Calculated properties

1. LaCuMgS3 (Cmcm): r²SCAN+U, scaled to measurement Mn²⁺ luminescence energy from r2SCAN+U 1.84 eV
2. garnet-type Zn₃Ca₃Te₂O₁₂: r²SCAN+U, scaled to measurement Mn²⁺ luminescence energy from r2SCAN+U 2.26 eV
3. trigonal Mg₄CsSb₂O₆F₇ (P312, no. 149): r²SCAN+U, scaled to measurement Mn²⁺ luminescence energy from r2SCAN+U 1.98 eV
4. NiAs-type MgS, ion: Mn2+: r²SCAN+U, scaled to measurement Mn²⁺ luminescence energy from r2SCAN+U 1.77 eV